Simulation summary

r2SCAN run on tetragonal RuZnSi4 (No. 140) finished: mean atomic volume = 14.4 Å³/atom
r2SCAN run on Ir4Ge5 (P21/m) finished: average Bader charge of Ir = -0.72 e, average Bader charge of Ge = 0.58 e
r2SCAN run on tetragonal ordered Y2Mg0.5Zn2.5 (No. 123) finished: DOS(EF) = 0.73 per eV per atom
r2SCAN run on tetragonal Ba2Pd4Zn3In (No. 115) finished: shortest Pd–Zn distance = 2.58 Å, shortest Pd–In distance = 2.69 Å, shortest Ba–Pd distance = 3.39 Å
r2SCAN+rVV10 run on triclinic C26H18N6O12 (No. 2) finished: ΔHf = -0.18 eV/atom
r2SCAN run on rhombohedral Zr2PtZn16 (No. 160) finished: imaginary dielectric function ε2 (interband only) at 0.5 eV = 81, imaginary dielectric function ε2 (interband only) at 0.75 eV = 57, imaginary dielectric function ε2 (interband only) at 1 eV = 37, imaginary dielectric function ε2 (interband only) at 1.25 eV = 27, imaginary dielectric function ε2 (interband only) at 1.5 eV = 24, imaginary dielectric function ε2 (interband only) at 2 eV = 20
r2SCAN+rVV10 shifted to the HSE06 gap run on triclinic Cs3CuHf2Te10 (No. 2) finished: refractive index at 15° from [001] at a wavelength of 589 nm = 3.05, refractive index at 589 nm for light polarized at 37° to b = 3.39, principal refractive index at 589 nm (50° from a) = 4.52
r2SCAN+rVV10 run on monoclinic TlHCl4 (No. 15) finished: Cl 3p-band center vs. VBM (occupied states) = -1.14 eV
r2SCAN run on tetragonal Sc2MgCSb (No. 123) finished: ρλ product along the least favorable axis = 21.2 ×10⁻¹⁶ Ω m²
r2SCAN + SOC run on Ba9Nb2O(CN2)N8 (P-1) finished: SOC-induced valence-band spin splitting = 0.00 meV, α (VB spin splitting) = 0.00 eV Å, conduction band spin-splitting energy = 0.00 meV, conduction-band spin-splitting coefficient α = 0.00 eV Å
r2SCAN run on orthorhombic Ca2Au9Zn3 (No. 21) finished: calculated SOC-corrected band gap = 0.00 eV
r2SCAN run on orthorhombic Sr2AgO3 (No. 71) finished: spectral reflectance R(λ) at 450 nm = 14 %, spectral reflectance R(λ) at 550 nm = 15 %, spectral reflectance R(λ) at 633 nm = 38 %, spectral reflectance R(λ) at 650 nm = 39 %